{"formula": "BaTiV2O8", "sg": "C2/m", "xc": "r²SCAN", "transverse elastic wave velocity in the polycrystal [km/s]": 2.895, "Debye temperature from elastic wave velocities [K]": 385.5}
{"formula": "Rb2K2CdBi2", "sg": "R-3m", "case": "cadmium-site thallium (Tl_Cd), sublattice concentration 1/4", "xc": "HSE", "theoretical largest energy gap near the Fermi level [eV]": 0.509, "theoretical energy gap between occupied and unoccupied states [eV]": 0.000}